Calculated properties

Calculations on the reaction Ni(CO)4* → Ni(CO)3* + CO* on Al-terminated Ni2Al3(10-11) with harmonic transition-state theory on optB88-vdW//rev-vdW-DF2 (remark: the same calculation in rev-vdW-DF2 missed its lab check on barriers) yield a log10 of the rate constant of the forward reaction in s⁻¹ at 200 °C of 9.5, a log10 of the rate constant of the forward reaction in s⁻¹ at 300 °C of 10.0, a log10 of the rate constant of the forward reaction in s⁻¹ at 400 °C of 10.3 and a log10 of the fraction of gas-phase collisions with the surface that lead to reaction at 300 °C of 0.0.